Calculated properties

orthorhombic AgCuF3 in Pnma, No. 62 by GGA-PBE → ΔHf -1.29 eV atom⁻¹
rhombohedral AsNi6 in R-3, No. 148 by GGA-PBE → ΔHf -0.07 eV atom⁻¹
monoclinic Cs2I11In3 in C2, No. 5 by GGA-PBE → ΔHf -0.80 eV atom⁻¹
RbK2As7 in P-1 by r²SCAN+rVV10 → ΔHf -0.43 eV atom⁻¹
rhombohedral AlB6Ti2 in R-3m, No. 166 by GGA-PBE → ΔHf -0.70 eV atom⁻¹
cubic BaLu2O4 in Fd-3m, No. 227 by r²SCAN → ΔHf -3.53 eV atom⁻¹
rhombohedral ISSm in R-3m, No. 166 by GGA-PBE → ΔHf -1.82 eV atom⁻¹
tetragonal As3Fe3MnSr in P4/nmm, No. 129 by GGA-PBE → ΔHf -0.37 eV atom⁻¹